compound & space group & system & method & remark & result \\
\hline
Ti2B2C & R-3m & pair: B C & PET-MAD scaled to r2SCAN, in a cluster expansion on structures that the potential relaxed and DFT didn't & or higher & DFT-scaled disordering temperature from a machine-learning potential's cluster expansion 4000 K; T for full site disorder (MLIP-based CE, DFT-scaled) 4000 K \\
NbBeB & P-6m2 & pair: B Be & PET-MAD scaled to r2SCAN, in a cluster expansion on structures that the potential relaxed and DFT didn't & - & DFT-scaled disordering temperature from a machine-learning potential's cluster expansion 1607 K; T for full site disorder (MLIP-based CE, DFT-scaled) 1658 K; antisite concentration at 1000 K from a DFT-scaled cluster expansion of a machine-learned potential 1.1 %; E$_{ord}$ (MLIP-CE, scaled to DFT) 69 meV atom⁻¹ \\